DFT results

We ran WC on HfZrO4 (space group Cmmm) (remark: doubtful: it includes the strain energy of another functional's geometry) and found that its E − E(R-3m) is 10.71 meV per atom.
When SiSn (space group F-43m) is calculated with r²SCAN (remark: doubtful: it includes the strain energy of another functional's geometry), the E − E(R-3m) is -106.9 meV per atom.